Calculated properties

* KBPO4F (space group Cc): DFT (r2SCAN) elastic tensor component C11 86.6 GPa, elastic tensor component C12 33.0 GPa, elastic tensor component C13 17.3 GPa, elastic tensor component C22 129 GPa, elastic tensor component C23 16.2 GPa, elastic tensor component C33 51.6 GPa